{"formula": "intermetallic Ti2NbRu", "sg": "P4/nmm, no. 129", "xc": "r2SCAN", "magnetic moment per atom [μB/atom]": 0.00}